When BaMg2Pt (R3m) is calculated with DFT-PBEsol, the direction-averaged ρλ is 17.71 10⁻¹⁶ Ω m², the basal-plane resistivity scaling figure of merit (ρ0λ) is 15.38 10⁻¹⁶ Ω m², the ρλ along the c-axis is 25.45 10⁻¹⁶ Ω m², the isotropic Poisson ratio (VRH) is 0.361, the longitudinal wave speed cL in a polycrystal is 3.058 km s⁻¹ and the transverse wave speed cT in a polycrystalline solid is 1.427 km s⁻¹.
We ran DFT-PBEsol on Ga1 Li1 Te2 (R-3m, rhombohedral) and found that its direction-averaged ρλ is 24.11 10⁻¹⁶ Ω m², its basal-plane resistivity scaling figure of merit (ρ0λ) is 18.42 10⁻¹⁶ Ω m², its ρλ along the c-axis is 63.01 10⁻¹⁶ Ω m², its isotropic Poisson ratio (VRH) is 0.275, its longitudinal wave speed cL in a polycrystal is 3.364 km s⁻¹ and its transverse wave speed cT in a polycrystalline solid is 1.874 km s⁻¹.
When ZrVAl2 (I4/mmm) is calculated with DFT-PBEsol, the direction-averaged ρλ is 12.28 10⁻¹⁶ Ω m², the basal-plane resistivity scaling figure of merit (ρ0λ) is 12.07 10⁻¹⁶ Ω m², the ρλ along the c-axis is 12.74 10⁻¹⁶ Ω m² and the isotropic Poisson ratio (VRH) is 0.293.
We ran DFT-PBEsol on Ru2 Sb1 Ta1 (P4/mmm, tetragonal) and found that its direction-averaged ρλ is 8.605 10⁻¹⁶ Ω m², its basal-plane resistivity scaling figure of merit (ρ0λ) is 13.88 10⁻¹⁶ Ω m², its ρλ along the c-axis is 4.889 10⁻¹⁶ Ω m², its isotropic Poisson ratio (VRH) is 0.382, its longitudinal wave speed cL in a polycrystal is 4.936 km s⁻¹ and its transverse wave speed cT in a polycrystalline solid is 2.156 km s⁻¹.